monoclinic BiSc6Se3 (bismuth scandium selenide) in P21/m
functional: r2SCAN meta-GGA
B_0: 68 GPa

tetragonal CuAlSnS4 (copper aluminum tin sulfide) in P4122, (111) facet
functional: r2SCAN meta-GGA
remark: may be polar
surface energy per unit area: 0.63 J m⁻²

distorted antiperovskite Ca3AsN
functional: r2SCAN meta-GGA
total magnetic moment per atom: 0.00 μB per atom

monoclinic Ca6Al2O (calcium aluminum oxide) in C2/m, (111) facet
functional: r2SCAN meta-GGA
remark: perhaps lowered by a distortion
surface energy per unit area: 0.60 J m⁻²

Zr4AlSnC2 in P-6m2, (20-21) surface
functional: r2SCAN meta-GGA
surface energy per unit area: 1.78 J m⁻²

triclinic Al31C16SbSe8S8 in P1
functional: r²SCANh
volume per atom: 15.9 A^3/atom

27R-SiC
functional: r²SCAN+rVV10
rigidity modulus: 202 GPa
Young's modulus of elasticity: 469 GPa
observed: SiC (α (6H), P63mc): Young's modulus 450 GPa; SiC (α, P63mc): shear modulus 178 GPa (ceramic, 298 K, sintered)

orthorhombic Cu-Bi compound CuBi in Pmma
functional: r²SCAN+rVV10
density ρ: 10.45 g/cc
energy above the lowest-energy combination of other phases: 78 meV/atom
crystal binding energy relative to isolated atoms: 3.26 eV/atom
total density of states (TDOS) at E_F: 0.29 per eV per atom